Calculated properties

Tl$_2$ZrF$_6$ (space group P$\bar{3}$m1, no. 164) (ε$_{biax}$ = +1% in the (0001) plane) was studied in vdW-DF2, where its cell volume per atom equals 18.2 A^3/atom.